Simulation summary

LiGe2N3 (Cmc21) by r²SCAN → lattice thermal conductivity in its best direction at 300 K by the Boltzmann equation in r2SCAN 61.83 W/(m K)
Cr2SiO5 (No. 141), temperature: 300 by r²SCAN (remark: without scattering by spins) → lattice thermal conductivity in its best direction at 300 K by the Boltzmann equation in r2SCAN 34.66 W/(m K), mean lattice thermal conductivity with one isotope of each element at 300 K by the Boltzmann equation in r2SCAN 28.54 W/(m K), lattice thermal conductivity along a at 300 K by the Boltzmann equation in r2SCAN 34.66 W/(m K), lattice thermal conductivity along b at 300 K by the Boltzmann equation in r2SCAN 34.66 W/(m K), lattice thermal conductivity along c at 300 K by the Boltzmann equation in r2SCAN 15.57 W/(m K)
stannite Cu2ZnGeS4 (No. 121) by r²SCAN → lattice thermal conductivity in its best direction at 300 K by the Boltzmann equation in r2SCAN 9.61 W/(m K), rise in the lattice thermal conductivity in r2SCAN at 300 K with one isotope of each element 1.14 %
inverse trirutile Cr2WO6 (P42/mnm), temperature: 300, grain: 50 by r²SCAN (remark: without scattering by spins) → lattice thermal conductivity in its best direction at 300 K by the Boltzmann equation in r2SCAN 24.44 W/(m K), mean lattice thermal conductivity with one isotope of each element at 300 K by the Boltzmann equation in r2SCAN 24.16 W/(m K), lattice thermal conductivity along a at 300 K by the Boltzmann equation in r2SCAN 23.59 W/(m K), lattice thermal conductivity along b at 300 K by the Boltzmann equation in r2SCAN 23.59 W/(m K), lattice thermal conductivity along c at 300 K by the Boltzmann equation in r2SCAN 24.44 W/(m K)
silver aluminum telluride (AgAlTe2) (No. 122) by r²SCAN → lattice thermal conductivity in its best direction at 300 K by the Boltzmann equation in r2SCAN 1.68 W/(m K)
keutschite (AgCu2AsS4) by r²SCAN → lattice thermal conductivity in its best direction at 300 K by the Boltzmann equation in r2SCAN 1.34 W/(m K)
InSiP (No. 44) by r2SCAN+rVV10 → lattice thermal conductivity in its best direction at 300 K by the Boltzmann equation in r2SCAN 37.03 W/(m K)
InSbTe3 (No. 11), temperature: 300 by r2SCAN+rVV10 (remark: without scattering by electrons) → lattice thermal conductivity in its best direction at 300 K by the Boltzmann equation in r2SCAN 1.64 W/(m K), mean lattice thermal conductivity with one isotope of each element at 300 K by the Boltzmann equation in r2SCAN 1.20 W/(m K), lattice thermal conductivity along a at 300 K by the Boltzmann equation in r2SCAN 1.43 W/(m K), lattice thermal conductivity along b at 300 K by the Boltzmann equation in r2SCAN 1.64 W/(m K), lattice thermal conductivity along c at 300 K by the Boltzmann equation in r2SCAN 0.51 W/(m K)